Simulation summary

Na6NiF8 [Fm-3m, no. 225] | r²SCAN+U | nearest-neighbour bond length d(Ni–F) 2.02 Å | nearest-neighbour bond length d(Na–F) 2.29 Å
La6PdSn2 [P-62m, no. 189] | r²SCAN | electronic density of states N(EF) with SO coupling 0.90 per eV per atom
Ba2CaAg2 [P4/mbm, no. 127] | r²SCAN | shear modulus 10.7 GPa | modulus of elasticity 27.6 GPa | Poisson ratio 0.30 | theoretical density 4.79 g/cc | bulk modulus B 22.5 GPa | universal anisotropy factor AU 0.79
Cu6Au12Ge [R-3] | r²SCAN | orbital-resolved DOS at EF for Cu 3d (eV⁻¹ per Cu atom) 0.10 | orbital-resolved DOS at EF for Au 5d (eV⁻¹ per Au atom) 0.085 | orbital-resolved DOS at EF for Ge 4s (eV⁻¹ per Ge atom) 0.078 | orbital-resolved DOS at EF for Ge 4p (eV⁻¹ per Ge atom) 0.62
Ti5WRh4 [P4/mmm, no. 123] | r²SCAN | calculated band gap 0.0 eV
Tl2Ni(H2P2O7)2·2H2O [P-1] | r²SCAN+U+rVV10 | hole effective mass mh* at 16° to the [1−10] axis 2.7 mₑ | hole effective mass mh* at 13° to the [110] axis 3.9 mₑ | effective mass of holes at 2° to the ab-plane normal 12 mₑ
Sr3In4Bi4 [Immm, no. 71] | r²SCAN+rVV10 | average Bader charge of Sr 1.40 e | average Bader charge of In -0.01 e | average Bader charge of Bi -1.04 e
NaMg2TcN4 [Pmn2_1, no. 31] | r²SCAN | electron effective mass mn* (density of states) 3.2 mₑ | effective density of states in the conduction band at 300 K 1.4e+20 per cm³ | energy separation between the two lowest conduction bands 0.00 eV | effective hole mass 5.3 mₑ | hole density-of-states effective mass 13 mₑ | valence band effective density of states Nv at 300 K 1.2e+21 per cm³
Cu2HgGeSe2S2 [C2, no. 5] | r²SCAN | Pugh's ratio B/G 2.61 | speed of sound (longitudinal) 4.17 km s⁻¹ | transverse acoustic velocity 2.10 km s⁻¹ | Debye sound velocity vD 2.36 km s⁻¹ | ΘD 252 K | amorphous limit of the lattice thermal conductivity 0.60 W/mK
KCuAuBr6 [P1, no. 1] | r²SCAN+U+rVV10 | nearest-neighbour bond length d(Cu–Br) 2.36 Å | nearest-neighbour bond length d(Au–Br) 2.43 Å | nearest-neighbour bond length d(K–Br) 3.17 Å
CoCr3P6Te2O24 [P1, no. 1] | r²SCAN+U shifted to the HSE06 gap | refractive index extrapolated to infinite wavelength 1.90 | high-frequency dielectric constant 3.61 | refractive index n (λ = 589 nm) 1.98 | optical anisotropy Δn in the long-wavelength limit 0.134 | optical birefringence at 589 nm 0.177 | direct absorption onset at α = 1 μm⁻¹ 2.57 eV
Y6Ag5Al [Cmmm, no. 65] | r²SCAN | bulk resistivity times mean free path along the axis where the product is largest 22.0 ×10⁻¹⁶ Ω m²
Mg5Rh2ZnIn2 [P4/mbm] | r²SCAN | average Bader charge of Mg 1.45 e | average Bader charge of Rh -2.41 e | average Bader charge of Zn -1.60 e | average Bader charge of In -0.42 e
Ni4Ag2Si7 [C2/m, no. 12] | r²SCAN | real dielectric function ε1(633 nm) 4.5 | imaginary dielectric function ε2(633 nm) 19
ordered Mg0.5Zn0.5S [P-4m2, no. 115] | r²SCAN | effective hole mass parallel to the ab plane 1.1 mₑ | effective hole mass along the crystallographic c axis 1.3 mₑ
CoIr2Ge4 [C2/m, no. 12] | r²SCAN | single-crystal elastic constant C44 72.8 GPa | single-crystal elastic constant C55 72.4 GPa | single-crystal elastic constant C66 79.8 GPa | single-crystal elastic constant C15 -20.0 GPa | single-crystal elastic constant C25 -11.2 GPa | single-crystal elastic constant C35 16.5 GPa